Task: estimate the DFT-HSE06 result for the (110) surface of ScPd2Pb (space group Fm-3m) (7.0 Å film).
Answer: work function 4.0 eV

Q: What does DFT-HSE06 give for the (001) surface of Ba2Cu4Zn5 (space group C2/m) (6.2 Å film)?
A: The work function is 2.8 eV.

Task: estimate the optB88-vdW result for the In2Te (1 0 0) surface (space group C2/m, #12) (12.9 Å film).
Answer: work function 4.5 eV

Task: estimate the DFT-HSE06 result for the SrGaSi (11-20) surface (space group P-6m2, #187) (22.9 Å film).
Answer: work function 3.7 eV

Q: What does HSE03 give for the Ti5Se4 (1 1 0) surface (space group I4/m, #87) (13.6 Å film)?
A: The work function is 3.6 eV.

Q: What does PBEsol+D3(BJ) give for the Au3SnBi3 (10-11) surface (space group R-3, #148) (13.6 Å film)?
A: The work function is 4.0 eV.

Q: What does DFT (LDA) give for the CoGa2Al6 (1 0 0) surface (space group Immm, #71) (8.2 Å film)?
A: The work function is 4.5 eV.

Task: estimate the DFT-r2SCAN result for a (110)-cut slab of Ru2CoCuAl4 (about 8 Å thick, with Ni for the outermost Al) (remark: doubtful).
Answer: work function 4.8 eV

Task: estimate the DFT-PBEsol result for a (11-20)-cut slab of MgIr2Zn6 (about 7 Å thick ({10-10} on the underlying hexagonal axes)).
Answer: work function 4.2 eV

Task: estimate the DFT-r2SCAN result for the Sr2LaF8 (0 0 1) surface (space group Immm, #71) (18.2 Å film).
Answer: work function 6.6 eV

Q: What does DFT-r2SCAN give for a (001)-cut slab of ZrNb2Mo2 (about 9 Å thick (on the ordered crystal's own axes), with Ta for the outermost Mo)?
A: The work function is 4.7 eV.

Q: What does rVV10 give for the (100) surface of Ta4W (space group I4/m) (3.6 Å film)?
A: The work function is 4.3 eV.